Computed values

Q: What does r2SCAN+rVV10 give for TlAg₂TcCl₈ (P-1, No. 2)?
A: The V/N is 24.1 Å³/atom.

Task: estimate the r2SCAN result for BaCaMg₂Pd (P4/mmm, No. 123).
Answer: V/N 30.8 Å³/atom

Task: estimate the r2SCAN+U+rVV10 result for CsPbMn₂Cl₈ (P-3, No. 147).
Answer: V/N 28.8 Å³/atom

Task: estimate the r2SCAN result for Sr₂Zn₄AlGe₃ (P-4m2, No. 115).
Answer: V/N 20.1 Å³/atom

Q: What does r2SCAN give for Sr2Ag7 (R-3m)?
A: The V/N is 22.4 Å³/atom.

Q: What does r2SCAN give for Pd₆In₅Sn (Cmmm, No. 65)?
A: The V/N is 17.6 Å³/atom.

Q: What does r2SCAN+rVV10 give for Rb2LiCdBr5 (Cmc21)?
A: The V/N is 31.4 Å³/atom.

Task: estimate the r2SCAN result for TiNbPd₂ (P4/mmm, No. 123).
Answer: V/N 15.7 Å³/atom

Q: What does r2SCAN give for YScRhPt (P4mm, No. 99)?
A: The V/N is 18.8 Å³/atom.

Q: What does r2SCAN give for VCo₇ (Fm-3m, No. 225)?
A: The V/N is 11.0 Å³/atom.

Task: estimate the r2SCAN result for LaYS₃ (Pnma, No. 62).
Answer: V/N 23.5 Å³/atom

Task: estimate the r2SCAN result for Ba2ScPuO6 (P-1).
Answer: V/N 15.2 Å³/atom

Task: estimate the r2SCAN+rVV10 result for Bi4Te3 (R-3m).
Answer: V/N 35.1 Å³/atom

Task: estimate the r2SCAN result for Co7Al (Fm-3m).
Answer: V/N 11.1 Å³/atom

Task: estimate the r2SCAN result for Rb3AgF6 (P21/c).
Answer: V/N 19.6 Å³/atom

Task: estimate the r2SCAN+rVV10 result for LiPuH₂Cl₈ (P-1, No. 2).
Answer: V/N 23.2 Å³/atom

Task: estimate the r2SCAN result for CsRuP₂O₇ (C2, No. 5).
Answer: V/N 17.4 Å³/atom

Task: estimate the r2SCAN result for CaY₂Au₂ (P4/mbm, No. 127).
Answer: V/N 25.8 Å³/atom

Task: estimate the r2SCAN result for Fe₃CuN (Pm-3m, No. 221).
Answer: V/N 10.8 Å³/atom

Task: estimate the r2SCAN+rVV10 result for TlCeS2Cl (P21/m).
Answer: V/N 29.2 Å³/atom

Task: estimate the r2SCAN result for Mg₂Cu₆As₅ (I4/mmm, No. 139).
Answer: V/N 16.5 Å³/atom

Task: estimate the r2SCAN+U result for KCu₄F₈ (C2/m, No. 12).
Answer: V/N 16.4 Å³/atom

Q: What does r2SCAN+U give for Li₃Nb₄VO₁₂ (P1, No. 1)?
A: The V/N is 10.7 Å³/atom.

Task: estimate the r2SCAN result for Sr2Ta5O9 (P4/mmm).
Answer: V/N 12.9 Å³/atom